[HSE06] monoclinic hafnium dioxide, pair made of a C-on-O substitution and a La-on-Hf substitution, charge 0, spin 1/2, on the O site with 4 Hf at a mean 2.20 Å, about C1 symmetry, nucleus: O with 3 Hf at 2.02 to 2.14 Å, 4.49 Å from the atom with the most spin: ¹⁷O isotropic hyperfine coupling constant = -11.6 MHz, anisotropic part b of the ¹⁷O hyperfine interaction (A∥ = a_iso + 2b) = -2.50 MHz, ¹⁷O NQCC = -1.03 MHz, quadrupolar asymmetry parameter ηQ = 0.58, Voronoi spin population of the atom = 0.015 electrons, s-projected spin magnetization within the atom's PAW sphere = 0.001 electrons
[DD-PBE0 on HSE06 geometries] α-aluminium oxide [R-3c, No. 167], pair made of a La-on-Al substitution and a Mg-on-Al substitution, charge 0, spin 1/2, about C1 symmetry, nucleus: O with 4 Al at 1.85 to 1.98 Å, 2.58 Å from the atom with the most spin: ¹⁷O isotropic hyperfine coupling constant = -2.84 MHz, anisotropic part b of the ¹⁷O hyperfine interaction (A∥ = a_iso + 2b) = -3.45 MHz, ¹⁷O NQCC = 2.39 MHz, Voronoi spin population of the atom = 0.017 electrons
[PBEsol on HSE06 geometries] HZO (HfZrO4) [Pc, No. 7], W-on-Hf substitution, polar orthorhombic phase, Hf and Zr in alternate (001) planes, charge -1, spin 3/2, about C1 symmetry, nucleus: O with 1 Hf at 2.03 Å and 2 Zr at 2.03 to 2.14 Å, 2.8 Å from the atom with the most spin: ¹⁷O isotropic hyperfine coupling constant = -9.30 MHz, anisotropic part b of the ¹⁷O hyperfine interaction (A∥ = a_iso + 2b) = -0.91 MHz, Voronoi spin population of the atom = 0.040 electrons
[r2SCAN on HSE06 geometries] monoclinic ZrO2 [P21/c], Cl on O's site next to Ge on Zr's site, charge 0, spin 1/2, on the O site with 3 Zr at a mean 2.09 Å, about C1 symmetry, nucleus: O with 1 Ge at 1.99 Å and 2 Zr at 2.09 Å, 1.99 Å from the atom with the most spin (remark: this charge is never the stable one; in a test radical the isotropic part was over 25% off the all-electron value): ¹⁷O isotropic hyperfine coupling constant = -21.8 MHz, anisotropic part b of the ¹⁷O hyperfine interaction (A∥ = a_iso + 2b) = -8.04 MHz
[r2SCAN on HSE06 geometries] alpha-quartz silicon dioxide, K at an interstitial site, charge 0, spin 1/2, about C1 symmetry, nucleus: O with 2 Si at 1.60 to 1.61 Å, 3.59 Å from the atom with the most spin, mean of 2 alike (remark: this charge is never the stable one; in a test radical the isotropic part was over 25% off the all-electron value): ¹⁷O isotropic hyperfine coupling constant = -17.2 MHz, anisotropic part b of the ¹⁷O hyperfine interaction (A∥ = a_iso + 2b) = -1.36 MHz
[HSE06] MgO [Fm-3m], Hg on Mg's site, charge +1, spin 1/2, about D4h symmetry, nucleus: O with 5 Mg at 1.99 to 2.12 Å and 1 Hg at 2.29 Å, 2.29 Å from the atom with the most spin, mean of 2 alike: ¹⁷O isotropic hyperfine coupling constant = 11.5 MHz, anisotropic part b of the ¹⁷O hyperfine interaction (A∥ = a_iso + 2b) = 2.10 MHz, ¹⁷O NQCC = -1.05 MHz, quadrupolar asymmetry parameter ηQ = 0.00, Voronoi spin population of the atom = -0.017 electrons, s-projected spin magnetization within the atom's PAW sphere = -0.001 electrons
[DD-PBE0 on HSE06 geometries] cubic yttrium(III) oxide [Ia-3, No. 206], pair made of an Al-on-Y substitution and a N-on-O substitution, charge 0, spin 1/2, on the Y site with 6 O at a mean 2.28 Å, about C1 symmetry, nucleus: O with 4 Y at 2.22 to 2.31 Å, 4.69 Å from the atom with the most spin: ¹⁷O isotropic hyperfine coupling constant = -3.73 MHz, anisotropic part b of the ¹⁷O hyperfine interaction (A∥ = a_iso + 2b) = -1.25 MHz, Voronoi spin population of the atom = 0.006 electrons